Calculated properties

TaTi7N4 [C2/m], far pair by r²SCAN → minimum Ta–Ta separation 4.197 angstrom
TaMo7Ga4C4 [P-6m2], middle pair by r²SCAN → minimum Ta–Ta separation 4.096 angstrom
Nb4TaIr11 [Ama2], widely separated impurity pair by r²SCAN → minimum Ta–Ta separation 4.815 angstrom